Computed values

[Hartree-Fock] Cd2SnGeAs4 (C2) (remark: doubtful: it includes the strain energy of another functional's geometry): enthalpy of mixing ΔH_mix from the I-42d end members CdSnAs2 and CdGeAs2 = 3.726 meV per atom
[HSE06 hybrid DFT] Sn3Cd4GeAs8 (C2, No. 5) (remark: doubtful: it includes the strain energy of another functional's geometry): enthalpy of mixing ΔH_mix from the I-42d end members CdSnAs2 and CdGeAs2 = 4.642 meV per atom